Simulation summary

When Ag5F7 (space group P-1) is calculated with r²SCAN, the K/G is 6.13, the compressional wave velocity is 3.49 km/s, the transverse acoustic velocity is 1.28 km/s, the average acoustic velocity is 1.45 km/s, the characteristic Debye temperature Θ is 178 K and the minimum lattice contribution to the thermal conductivity is 0.57 W/(m·K).
When tetragonal Zn2YLaAs2O2 (space group P4mm, No. 99) is calculated with r²SCAN, the K/G is 2.33, the compressional wave velocity is 4.46 km/s, the transverse acoustic velocity is 2.33 km/s, the average acoustic velocity is 2.60 km/s, the characteristic Debye temperature Θ is 295 K and the minimum lattice contribution to the thermal conductivity is 0.73 W/(m·K).
When Nb5GaSb2 (space group I4/mcm) is calculated with r²SCAN (remark: metallic, and in good metals electrons carry most of the heat), the K/G is 1.86, the compressional wave velocity is 5.82 km/s, the transverse acoustic velocity is 3.26 km/s, the average acoustic velocity is 3.62 km/s, the characteristic Debye temperature Θ is 410 K and the minimum lattice contribution to the thermal conductivity is 0.99 W/(m·K).
We ran r²SCAN on MoCrC (space group P21/c) (remark: metallic, and in good metals electrons carry most of the heat) and found that its K/G is 1.68, its compressional wave velocity is 6.97 km/s, its transverse acoustic velocity is 4.01 km/s, its average acoustic velocity is 4.46 km/s, its characteristic Debye temperature Θ is 587 K and its minimum lattice contribution to the thermal conductivity is 1.6 W/(m·K).
When orthorhombic MoWSc (space group Imma, No. 74) is calculated with r²SCAN (remark: metallic, and in good metals electrons carry most of the heat), the K/G is 2.92, the compressional wave velocity is 5.15 km/s, the transverse acoustic velocity is 2.50 km/s, the average acoustic velocity is 2.81 km/s, the characteristic Debye temperature Θ is 317 K and the minimum lattice contribution to the thermal conductivity is 0.81 W/(m·K).
We ran r²SCAN on tetragonal CuSc2Sb4 (space group P-4m2, No. 115) (remark: metallic, and in good metals electrons carry most of the heat) and found that its K/G is 2.40, its compressional wave velocity is 4.23 km/s, its transverse acoustic velocity is 2.19 km/s, its average acoustic velocity is 2.45 km/s, its characteristic Debye temperature Θ is 256 K and its minimum lattice contribution to the thermal conductivity is 0.59 W/(m·K).
When tetragonal CaSi2 is calculated with r²SCAN (remark: metallic, and in good metals electrons carry most of the heat), the K/G is 1.52, the compressional wave velocity is 6.89 km/s, the transverse acoustic velocity is 4.07 km/s, the average acoustic velocity is 4.51 km/s, the characteristic Debye temperature Θ is 491 K and the minimum lattice contribution to the thermal conductivity is 1.1 W/(m·K).
We ran r²SCAN on hexagonal Zn3Mg6Sr2 (space group P-62m, No. 189) (remark: metallic, and in good metals electrons carry most of the heat) and found that its K/G is 4.25, its compressional wave velocity is 3.84 km/s, its transverse acoustic velocity is 1.62 km/s, its average acoustic velocity is 1.84 km/s, its characteristic Debye temperature Θ is 185 K and its minimum lattice contribution to the thermal conductivity is 0.45 W/(m·K).
When tetragonal RuFe2Ta3 (space group P4/mmm, No. 123) is calculated with r²SCAN (remark: metallic, and in good metals electrons carry most of the heat), the K/G is 2.65, the compressional wave velocity is 4.98 km/s, the transverse acoustic velocity is 2.49 km/s, the average acoustic velocity is 2.80 km/s, the characteristic Debye temperature Θ is 339 K and the minimum lattice contribution to the thermal conductivity is 0.92 W/(m·K).
When Sc2Zr8O19 (space group P-4m2) is calculated with r²SCAN, the K/G is 2.46, the compressional wave velocity is 7.49 km/s, the transverse acoustic velocity is 3.85 km/s, the average acoustic velocity is 4.31 km/s, the characteristic Debye temperature Θ is 571 K and the minimum lattice contribution to the thermal conductivity is 1.7 W/(m·K).
We ran r²SCAN on tetragonal ordered Ta0.875Nb0.125 (space group I4/mmm, No. 139) (remark: metallic, and in good metals electrons carry most of the heat) and found that its K/G is 3.17, its compressional wave velocity is 4.26 km/s, its transverse acoustic velocity is 2.01 km/s, its average acoustic velocity is 2.26 km/s, its characteristic Debye temperature Θ is 256 K and its minimum lattice contribution to the thermal conductivity is 0.67 W/(m·K).
We ran r2SCAN+rVV10 on monoclinic BiTl5S4 (space group C2/m, No. 12) and found that its K/G is 2.01, its compressional wave velocity is 2.37 km/s, its transverse acoustic velocity is 1.29 km/s, its average acoustic velocity is 1.44 km/s, its characteristic Debye temperature Θ is 141 K and its minimum lattice contribution to the thermal conductivity is 0.30 W/(m·K).